Calculated properties

C19H14FeNO3Re (P-1, No. 2) | r2SCAN+rVV10 | Re quadrupolar coupling magnitude: 490 MHz | highest zero-field quadrupole resonance frequency of the Re nuclei: 144 MHz | electric field gradient Vzz at Fe: 11.8 ×10²¹ V/m² | asymmetry parameter η of the Fe EFG tensor: 0.11